First-principles data

* (2×1)-reconstructed silicon (100) surface with one bromine atom bonded to each dimer atom, one impact of a neutral 15 eV Ar atom, incident along the normal, on a line that passes 0.93 Å from Br 2.1 Å above the top and 0.70 Å from Si at the top, slab at 0 K, depths below the host's highest atom, negative above it: r²SCAN molecular dynamics (remark: one trajectory, not a mean) depth of the impinging particle after 51 fs of simulation time -3.22 Å, depth of the impinging particle after 63.3 fs of simulation time -3.22 Å, depth of the impinging particle after 76 fs of simulation time -3.27 Å, depth of the impinging particle after 90.4 fs of simulation time -3.44 Å, depth of the impinging particle after 123.4 fs of simulation time -4.55 Å, depth of the impinging particle after 138.4 fs of simulation time -5.15 Å